CNTa₂(110) slab (space group Cmc2₁), d_slab = 4.1 Å
functional: HISS
density of electronic states g(E) within roughly 0.2 eV on either side of the Fermi level: 0.458 states/eV per atom

AuCa₂Pd(110) slab (space group Fm3̄m), d_slab = 10.0 Å
functional: BEEF-vdW
density of electronic states g(E) within roughly 0.2 eV on either side of the Fermi level: 0.441 states/eV per atom

CoIr₂Ru₃(101̄0) slab (space group P3̄m1), d_slab = 6.9 Å
functional: r2SCAN+rVV10
density of electronic states g(E) within roughly 0.2 eV on either side of the Fermi level: 1.173 states/eV per atom
spin polarization P close to the Fermi level: -8.96 %
maximum spin magnetic moment on a single atom: 1.970 μ_B

Mo₅Ta(112̄0) slab (space group P3̄m1), d_slab = 6.7 Å
functional: r2SCAN meta-GGA
remark: doubtful
density of electronic states g(E) within roughly 0.2 eV on either side of the Fermi level: 0.908 states/eV per atom

FeMn₃, (0001) slab, thickness ≈ 12 Å, indexed as {0001} in the underlying hexagonal cell, Co substituted for the outermost Fe
functional: HISS
density of electronic states g(E) within roughly 0.2 eV on either side of the Fermi level: 0.671 states/eV per atom

Cu₂IrMg₄ (space group R3̄m)
functional: DFT (PBEsol)
density of electronic states g(E) within roughly 0.2 eV on either side of the Fermi level: 0.432 states/eV per atom
VRH shear modulus G: 31.86 GPa
VRH Young's modulus: 83.62 GPa
elastic stiffness c11: 126.9 GPa
elastic stiffness c12: 74.57 GPa
elastic stiffness c13: 40.67 GPa

In₂LaYZn₂(112̄0) slab (space group P3̄m1), d_slab = 9.3 Å
functional: AM05
density of electronic states g(E) within roughly 0.2 eV on either side of the Fermi level: 0.756 states/eV per atom

SrNiSi2 (space group R3m), (11-20) surface, 5.8 Å film
functional: r2SCAN+rVV10
density of electronic states g(E) within roughly 0.2 eV on either side of the Fermi level: 0.464 states/eV per atom

Ag₆Al(112̄0) slab (space group R3̄), d_slab = 7.6 Å
functional: r2SCAN meta-GGA
density of electronic states g(E) within roughly 0.2 eV on either side of the Fermi level: 0.352 states/eV per atom

MgLaCu2Ga2 (space group P-3m1), (11-20) surface, 8.5 Å film
functional: DFT-LDA
density of electronic states g(E) within roughly 0.2 eV on either side of the Fermi level: 0.758 states/eV per atom

CoAuAgSn2 (space group P3m1), (11-20) surface, 8.7 Å film
functional: HSE03
density of electronic states g(E) within roughly 0.2 eV on either side of the Fermi level: 0.325 states/eV per atom
spin polarization P close to the Fermi level: 2.04 %
maximum spin magnetic moment on a single atom: 1.988 μ_B

GeMnSc (space group I4/mmm)
functional: DFT (PBEsol)
density of electronic states g(E) within roughly 0.2 eV on either side of the Fermi level: 0.889 states/eV per atom
spin polarization P close to the Fermi level: -31.97 %
VRH shear modulus G: 67.46 GPa
VRH Young's modulus: 169.2 GPa
elastic stiffness c11: 175.5 GPa
elastic stiffness c12: 92.67 GPa

AuCu₃ (space group Pmmm)
functional: DFT (PBEsol)
density of electronic states g(E) within roughly 0.2 eV on either side of the Fermi level: 0.297 states/eV per atom
avg. Fermi velocity vF: 9.338 10⁵ m/s
VRH shear modulus G: 45.46 GPa
VRH Young's modulus: 125.2 GPa
Poisson's ratio (Voigt–Reuss–Hill average): 0.377
vL (polycrystal): 4.280 km/s
measured: AuCu3 (fcc, Fm-3m): Young's modulus = 114.74 GPa (polycrystal)

SrSn5 (space group Immm), (010) surface, 10.4 Å film
functional: DFT-LDA
remark: doubtful
density of electronic states g(E) within roughly 0.2 eV on either side of the Fermi level: 0.561 states/eV per atom

V4Pd5 (space group I4/mmm), (001) surface, 5.5 Å film
functional: DFT (PBEsol)
density of electronic states g(E) within roughly 0.2 eV on either side of the Fermi level: 1.260 states/eV per atom

PtSi, (100) film, about 8 Å thick, with Ge for the outermost Si
functional: DFT-LDA
density of electronic states g(E) within roughly 0.2 eV on either side of the Fermi level: 0.439 states/eV per atom